Calculations on the N_O–Zr_Si complex in α-quartz SiO2 (space group P3221) (charge +1, atom: N with 1 O at 1.47 Å, 1 Si at 1.72 Å and 1 Zr at 2.06 Å, part of the defect) with r²SCAN yield a Bader charge of N (ground state) of -1.12 e.
Calculations on an added nitrogen atom in amorphous Al60Ti40 (in one cell, at the most stable site, with nearby atoms Ti 1.98, Ti 2.00, Al 2.10, Ti 2.10, Ti 2.15, Ti 2.18 Å away) with r²SCAN (remark: a learned potential made the glass) yield a Bader charge of N of -2.02 e, a rough partial volume of N of 2.6 Å³, a change in the cell's magnetic moment on adding N of 1.04 μB and a largest displacement of a host atom (one of Ti) of 0.29 Å.
With r²SCAN, we obtain for the Ga_Al–N_O complex in α-Al2O3 (charge +3, atom: N with 2 O at 1.49 to 1.51 Å and 3 Al at 2.09 to 2.28 Å, part of the defect) a Bader charge of N (ground state) of -0.45 e.
With r2SCAN on r2SCAN+rVV10 geometries, we obtain for an N atom (bonded to 3 Si, and to Hf of the surface) of intact adsorbed trisilylamine on bare monoclinic HfO2(-111) (coverage 0.76 per nm²) (remark: at best metastable, as a reacted form is lower) a Bader charge of N (ground state) of -2.26 e, a Bader charge of N (with the core hole, counting its charge) of -1.73 e and an adsorbate's gain of Bader electrons with the core hole (which overstates the charge transfer) of 0.24.
With r2SCAN on r2SCAN+rVV10 geometries, we obtain for a surface N atom (bonded to 3 Al, and to Pt of the adsorbate; 0.1 Å above the adsorbate-free surface's top heavy atom; one of 2 alike) beside adsorbed Pt(MeCp)Me3 (with a ligand detached from its metal) on bare AlN (10-10) substrate (coverage 1.08 per nm²) (remark: partly dissociated, with a bond stretched by over 18%) a Bader charge of N (ground state) of -2.18 e, a Bader charge of N (with the core hole, counting its charge) of -1.67 e and a range of the initial-state N 1s shifts over the like atoms (highest less lowest) of 0.08 eV.
With r2SCAN on r2SCAN+rVV10 geometries, we obtain for an N atom (bonded to 2 C and Si; accepting an H bond from O) of intact adsorbed SiH2(NEt2)2 on hydroxylated monoclinic ZrO2 (-111) facet with 4.5 μ-OH groups per nm² (coverage 0.75 per nm²) (remark: a bond of the surface opens) a Bader charge of N (ground state) of -1.53 e, a Bader charge of N (with the core hole, counting its charge) of -1.33 e and an adsorbate's gain of Bader electrons with the core hole (which overstates the charge transfer) of 0.19.
With r²SCAN, we obtain for Cd on Ga's site next to Si on Ga's site in wurtzite GaN (space group P63mc) (charge 0, atom: N with 1 Si at 1.73 Å, 2 Ga at 1.95 to 1.96 Å and 1 Cd at 2.23 Å, 1.7 Å from the defect) a Bader charge of N (ground state) of -1.86 e and a change in the Bader charge of N (from the perfect crystal) of -0.25 e.
With r2SCAN on r2SCAN+rVV10 geometries, we obtain for a surface N atom (bonded to 2 H and Si, and to Ga of the adsorbate; donating an H bond to N; 0.1 Å below the adsorbate-free surface's top heavy atom) beside intact adsorbed GaMe3 on NH2/H-terminated Si(100)-(2×1) (one of each per dimer, all NH2 on the same side of the dimer row) (coverage 0.85 per nm²) a Bader charge of N (ground state) of -1.63 e and a Bader charge of N (with the core hole, counting its charge) of -1.42 e.
With r2SCAN on r2SCAN+rVV10 geometries, we obtain for an N atom (bonded to 2 C and Ta, and to Ni of the surface) of intact adsorbed Ta(NMe2)5 on clean (010)-oriented NiSi surface (Pnma convention, b shorter than a and c) (coverage 0.44 per nm²) (remark: the thin slab distorts; the surface is metastable, as it has a lower form; at best metastable, as a reacted form is lower) a Bader charge of N (ground state) of -1.23 e, a Bader charge of N (with the core hole, counting its charge) of -1.18 e and an adsorbate's gain of Bader electrons with the core hole (which overstates the charge transfer) of 0.54.
Calculations on an N atom (in C6H18HfN3; bonded to 2 C and Hf; one of 2 alike) of the adsorbed product of the step Hf(NMe2)4 → Hf(NMe2)3* + NMe2* on clean Pt(111) surface (coverage 0.94 per nm²) with r2SCAN on r2SCAN+rVV10 geometries (remark: the program warned about the relaxation's electronic state; the product may have lower forms) yield a Bader charge of N (ground state) of -1.28 e, a Bader charge of N (with the core hole, counting its charge) of -1.19 e, an adsorbate's gain of Bader electrons with the core hole (which overstates the charge transfer) of 0.60 and a range of the initial-state N 1s shifts over the like atoms (highest less lowest) of 0.08 eV.
With r2SCAN on r2SCAN+rVV10 geometries, we obtain for an N atom (in C10H24N3W; bonded to 2 C and W, and to Ti of the surface) of the adsorbed product of the step W(NtBu)2(NMe2)2 → W(NtBu)2(NMe2)* + NMe2* on bare TiN (100) substrate (coverage 0.86 per nm²) (remark: the product may have lower forms) a Bader charge of N (ground state) of -1.25 e, a Bader charge of N (with the core hole, counting its charge) of -1.21 e and an adsorbate's gain of Bader electrons with the core hole (which overstates the charge transfer) of 0.72.